Calculated properties

## AlB2-type YB2 (space group P6/mmm), Al substituting for B, 1 in 16
vdW-DF3-opt1 results
remark: doubtful: it includes the strain energy of another functional's geometry
ΔE_sub: 1.7 eV

## BaZrO3 (space group I4/mcm), Sr substituting for Ba, 1 in 8
DFT-HSE06 results
ΔE_sub: 0.2 eV

## orthorhombic Pt5PdZn2 (space group Pbam, no. 55), cadmium at the zinc position, 1 out of 8
r2SCAN+D3(BJ) results
remark: doubtful: it includes the strain energy of another functional's geometry
ΔE_sub: 0.5 eV

## trigonal MgCd5Se4Te2 (space group P3m1, no. 156), chlorine at the selenium position (site 3 of 4), 1 out of 12
OFR2 results
remark: doubtful: it includes the strain energy of another functional's geometry
ΔE_sub: 0.6 eV

## cubic HfZrZn4 (space group F-43m, no. 216), aluminum at the zinc position, 1 out of 16
OFR2 results
remark: doubtful: it includes the strain energy of another functional's geometry
ΔE_sub: -0.5 eV

## trigonal ZrRuAl (space group P31m, no. 157), cadmium at the aluminum position, 1 out of 9
DFT-PBEsol results
ΔE_sub: 1.3 eV

## rhombohedral GeAs2Te4 (space group R-3m, no. 166), vanadium at the germanium position, 1 out of 4
DFT (LDA) results
remark: doubtful: it includes the strain energy of another functional's geometry
ΔE_sub: 0.5 eV

## Cd2Hg2Se3Te (space group P1), Bi substituting for Hg (next to 2 Se and 2 Te), 1 in 8
DFT-PBEsol results
ΔE_sub: 1.1 eV

## trigonal La2Zn3Al6 (space group P31m, no. 157), lutetium at the lanthanum position, 1 out of 6
DFT-HSE06 results
ΔE_sub: 0.8 eV

## triclinic Ta2WCN2 (space group P1, no. 1), oxygen at the nitrogen position (site 2 of 2), 1 out of 12
mBEEF results
remark: doubtful: it includes the strain energy of another functional's geometry
ΔE_sub: -0.8 eV

## rhombohedral HfTeH2 (space group R3m, no. 160), iodine at the tellurium position, 1 out of 16
DFT-HSE06 results
remark: doubtful
ΔE_sub: 1.4 eV

## tetragonal Sr2YAg2 (space group P4/mbm, no. 127), cadmium at the silver position, 1 out of 12
DFT-HSE06 results
remark: doubtful: it includes the strain energy of another functional's geometry
ΔE_sub: 0.0 eV